| compound | space group | system | functional | remark | result |
|---|---|---|---|---|---|
| trigonal PdNa₂C₂ | P3̄m1 | - | rSCAN | - | hole effective mass (harmonic mean over directions) 0.774 m0 |
| HfZrTi2O8 | Pmmm | +1% biaxial strain in the (001) plane | r²SCAN | - | hole effective mass (harmonic mean over directions) 2.267 m0; energy relative to the unstrained structure 4.169 meV per atom; half-trace of the in-plane stress tensor (compression negative) 5.623 GPa |
| monoclinic MoW₃S₄Se₄ | Pm | -1.5% uniaxial strain along [010] | r2SCAN+rVV10 | - | hole effective mass (harmonic mean over directions) 0.756 m0 |
| monoclinic Ga₂Ca₃N₄ | C2/c | on the lattice of Ca3Al2N4 | GLLB-SC | - | hole effective mass (harmonic mean over directions) 0.704 m0 |
| Ba3Zr2SnO9 | Cmmm | - | GGA-PBE | doubtful | hole effective mass (harmonic mean over directions) 1.221 m0 |
| rhombohedral AlGa₃PAs₃ | R3m | - | GGA-PBEsol | - | hole effective mass (harmonic mean over directions) 0.136 m0 |
| Cs2PtI6 | Fm-3m | +1.6% biaxial strain in the (111) plane | GGA-PBEsol | doubtful | hole effective mass (harmonic mean over directions) 0.841 m0 |
| ZnTlGaO4 | R3m | at 1.5 GPa | GGA-PBEsol | doubtful | hole effective mass (harmonic mean over directions) 0.601 m0 |